DFT results

* silicon carbide (space group P63/mmc): MACE-MPA-0 (machine-learned potential) energy relative to the R3m phase 895.2 meV/atom